| Compound | Theory | Remark | Energy of the quintet relative to the singlet [kJ/mol] |
|---|---|---|---|
| gaseous [NiCl2]2 | ωB97M(2)//PBE0-D3(BJ) | a ground state's spin is unsure | 2.3 |
| gaseous [MoEt4]2 | ωB97M(2)//PBE0-D3(BJ) | a ground state's spin is unsure | 0.2 |